formula  theory  result
ScAl₃(100) [Pm3̄m] on a Ba₂Nb₅O₉(001) [P4/mmm] substrate  r2SCAN+rVV10  interface separation energy 1.95 J/m²; d_min (film–substrate) 1.87 Å; Φ(film) − Φ(substrate) 1.39 eV
BaAu₂P₄(001) [Fddd] on a CdSe(101̄0) [P6₃mc] substrate  r2SCAN+rVV10  d_min (film–substrate) 2.31 Å